Calculated properties

We ran mBEEF on the (11-20) surface of ZnCN2 (R-3m) (9.7 Å film) (remark: doubtful: it includes the strain energy of another functional's geometry) and found that its surface energy is 0.37 J/m².

When the strontium gold nitride Sr₄Au₂N (I4/mmm) is calculated with SevenNet-0 (machine-learned potential), the lowest optical phonon at the zone centre (negative if imaginary) is 32.91 cm⁻¹.

We ran HSE12 on the chromium zirconium tantalum carbide CrZrTaC₃ (Imm2) and found that its density of states within about 0.4 eV of the Fermi level is 0.117 states/eV per atom, its spin polarisation near the Fermi level is 16.96 % and its largest spin moment on one atom is 2.549 μB.

When a (112̄0)-oriented surface of intermetallic BaCu₂Al (R3̄m) (12.8 Å slab) is calculated with DFT-PBEsol, the surface energy is 1.00 J/m².

When HfZrNb₄Mo₂B₈ (P2/m) is calculated with SevenNet-l3i5 (machine-learned potential), the shear modulus (Hill average) is 109.4 GPa, the Young's modulus (Hill average) is 282.1 GPa, the highest zone-centre vibration of the computed cell is 658.3 cm⁻¹, the energy of mixing from ZrNb2MoB4 and HfNb2MoB4 in the R-3m structure is 0.483 meV/atom, the Poisson's ratio (Hill average) is 0.289 and the longitudinal speed of sound in a polycrystal is 6.998 km/s.

When orthorhombic CuGeO3 (Pmma) is calculated with N12 (remark: not the ground state), the largest spin moment on one atom is 0.590 μB.

We ran DFT (r2SCAN) on a (101̄1)-oriented surface of intermetallic Mg₄Au₂In (R3̄m) (7.9 Å slab) and found that its work function is 3.45 eV.

We ran DFT-PBEsol on Zn(Cu) in Cu₂Cr₃SbS₈ (R3̄m) (substitution level 1/4) and found that its substitution energy is -0.75 eV.

When a (110)-cut slab of intermetallic Pd₈In (≈12-Å-thick layer, film plane {100} in the underlying cubic frame, outermost Pd exchanged for Ni) is calculated with hybrid DFT (HSE06) (remark: doubtful: the run may have ended in a false, metastable or unconverged electronic or spin state), the work function is 3.93 eV.

When the (100) surface of PrCu9Cd2 (P4/mbm) (8.3 Å film) is calculated with DFT-PBEsol, the net moment is 0.19 μB per atom.

When V(Cs)[0] in cesium copper selenide CsCu₄Se₃ (P4/mmm) (32 atoms/cell) is calculated with DFT-PBEsol, the density of states within about 0.4 eV of the Fermi level is 0.552 states/eV per atom.

When SnPbCd₂Br₄I₄ (P1̄) is calculated with LC-ωPBE (remark: doubtful: it includes the strain energy of another functional's geometry), the energy of mixing from PbCdBr2I2 and SnCdBr2I2 in the C2/m structure is 0.149 meV/atom.

When a (110)-oriented surface of intermetallic Ti₃Ru (P4/mmm) (6.4 Å slab) is calculated with DFT (r2SCAN), the mean distance to the nearest neighbour is 2.604 Å, the distance between the film's outermost nuclei is 4.233 Å and the shortest distance between two atoms is 2.558 Å.

We ran r2SCAN+SOC on a (110)-oriented surface of intermetallic Mg₄ScRh₅ (P4/mmm) (6.6 Å slab) and found that its density of states within about 0.2 eV of the Fermi level is 0.764 states/eV per atom.

We ran BEEF-vdW on a (100)-oriented surface of LaZnPO (P4/nmm) (6.0 Å slab) and found that its electron affinity is 3.23 eV.

We ran DFT (r2SCAN) on V(K)[0] (16-fold site) in potassium tantalum arsenide K₇TaAs₄ (Pmn2₁) (24-atom simulation cell, with respect to the elemental phases) and found that its defect formation energy is 1.10 eV.